Simulation summary

Calculations on rhombohedral HgAsP (R3m, no. 160) with r²SCAN and r²SCAN+rVV10 yield a static dielectric constant of 13.7.
With r²SCAN+U+rVV10 and HSE06, we obtain for monoclinic Rb2CoI4 (P2_1/m, no. 11) an electronic part of the relative permittivity (ε_el) of 3.24, an optical refractive index of 1.80, a birefringence of 0.026, a below-gap reflectance of 0.082, an electronic polarizability α_e of 30.1 Å³ per formula unit and a largest ω_LO among the polar modes of 220 cm⁻¹.
Calculations on hole transport in monoclinic Cu2HgSnSe3S (Cm, no. 8) with r²SCAN+SOC (remark: The undoped crystal's own electrons and holes change the coefficient by 10 μV/K or more up to 10¹⁹ per cm³ at 300 K, up to 10²⁰ at 600 K and up to 10²⁰ at 900 K, and the second set's often at heavier doping and lower temperature too. Those values, of which some even have their sign reversed, hang on the gap, and on giving electrons and holes the same relaxation time. r2SCAN can close a real gap. HSE06 gives these bands a gap of 0.40 eV) yield a maximum PF/τ at room temperature of 13 ×10¹⁰ W/(m K² s), a maximum PF/τ at 600 K of 37 ×10¹⁰ W/(m K² s) and a maximum PF/τ at 900 K of 60 ×10¹⁰ W/(m K² s).
Calculations on orthorhombic BaGa2Se4 (Cccm, no. 66) with r²SCAN yield a thermal-expansion term (dE_g/dT)_TE at room temperature of 0.06 meV/K, a thermal-expansion term of the zero-point band-gap renormalisation of 4 meV and a band gap shift at room temperature due to zero-point and thermal lattice expansion of 19 meV.
Calculations on SrMn(SO4)2 (R-3) with r²SCAN+U (remark: without LO-TO splitting) yield a highest optical phonon frequency at Γ of 1173 cm⁻¹.
With r²SCAN+SOC, we obtain for conduction electrons in monoclinic NaMgBO3 (C2/c, no. 15) a Seebeck coefficient at room temperature and a carrier concentration of 1e+18 cm⁻³ of -399 μV K⁻¹, a Seebeck coefficient at room temperature and a carrier concentration of 1e+19 cm⁻³ of -209 μV K⁻¹ and a Seebeck coefficient at room temperature and a carrier concentration of 1e+20 cm⁻³ of -66 μV K⁻¹.
With r²SCAN, we obtain for tetragonal TbCu4Al8 (I4/mmm, no. 139) a temperature coefficient of resistance (TCR) at room temperature of 0.39 % per K, a ρ(77 K) of 1.7 uOhm cm, a 300 K resistivity of a 8 nm line along the most conductive of the three axes of 33 uOhm cm, a current-weighted MFP at room temperature of 14 nm, a Drude relaxation time at room temperature of 18 fs and an electronic contribution to the thermal conductivity at room temperature (Wiedemann–Franz law) of 54 W/m-K.
Calculations on ZnSnAsP (R3m) with r²SCAN yield a Zn phonon band center of 140 cm⁻¹, a Sn phonon band center of 136 cm⁻¹, an As phonon band center of 170 cm⁻¹ and a P phonon band center of 283 cm⁻¹.